We ran r2SCAN on r2SCAN+rVV10 geometries on a surface W atom (bonded to 10 W, and to F of the adsorbate; level with the adsorbate-free surface's top heavy atom; one of 2 alike) beside reacted CF2 (split into CF (on W) and F (on W)) on bare W(110) (coverage 0.88 per nm²) (remark: other products may be lower) and found that its ground-state Bader charge of W is 0.21 e and its Q_Bader of W (final state, incl. core-hole charge) is -0.35 e.